{"compound": "2H-CuYO2", "space_group": "P63/mmc, #194", "system": "(0001) plane strained biaxially by -4.5%, remaining dimensions unchanged", "method": "DFT-r2SCAN", "median of the optical transition energies [eV]": 6.990, "strain energy per atom [meV/atom]": 56.79, "average in-plane stress (tensile positive) [GPa]": -14.15}
{"compound": "monoclinic TaO2", "space_group": "P21/c, #14", "method": "DFT-r2SCAN", "enthalpy of formation [eV/atom]": -2.85}
{"compound": "monoclinic ordered Si0.5Ge0.3Sn0.2", "space_group": "Cm, #8", "system": "+0.75% [001] uniaxial strain", "method": "DFT-PBEsol", "volume per atom [Å3/atom]": 23.4}
{"compound": "monoclinic Y5CsS8", "space_group": "C2/m, #12", "system": "(001) plane strained biaxially by -3.6%, remaining dimensions unchanged", "method": "DFT-r2SCAN", "mean nearest-neighbour distance [Å]": 2.711, "d_min(Cs–first shell) [Å]": 3.603, "longest Cs–neighbour distance in the first coordination sphere [Å]": 4.048}
{"compound": "Ca2AgCuS2F2", "space_group": "P-4m2", "system": "on the lattice of Sr2AgCuS2F2", "method": "GW (G0W0 from PBE)", "calculated minimum vertical band gap [eV]": 1.731, "median of the optical transition energies [eV]": 6.347}
{"compound": "hexagonal Al6Ga2Ir", "space_group": "P-62m, #189", "method": "DFT-r2SCAN", "incompressibility [GPa]": 92}
{"compound": "VPt2S6", "space_group": "R-3", "system": "spins alternating (10-10) planes", "method": "rVV10", "remark": "doubtful: the cells may differ in a second way, such as a distortion that only some of them made, so their differences needn't come from the stated change", "ΔE with respect to the FM-initialized state [meV per V atom]": 16.89}
{"compound": "SrCaO4", "space_group": "C2", "method": "DFT (LDA)", "calculated minimum vertical band gap [eV]": 3.179}